## interstitial hydrogen near the interfaces of SiO<sub>2</sub> with the two polar faces of GaN, defect 5.0 Å deep in GaN from interface 1, gallium face (0001) in contact with SiO<sub>2</sub>, attached to 1 N when its charge is +1 and 3 Ga when it is -1
DFT-r2SCAN results
remark: one site in one model; shallow levels aren't counted
stable defect charge at E<sub>F</sub> − E<sub>V</sub> = 0, with E<sub>V</sub> that of GaN: 1 e
stable charge state at the CBM of GaN: -1 e